DFT results

Calculations on a parallel bilayer of H-WTe2 on PtS2 midway between AbC AbA and AbC BcB stacking (stacking notation starts at the bottom, capitals mark anions, common in-plane lattice imposed on the layers) with optB86b-vdW (remark: not checked against measurements; sensitive to the choice of valence shells) yield an energy relative to AbC AbA stacking of 13.46 meV per unit cell and an interlayer spacing between the facing atomic planes of 3.276 Å.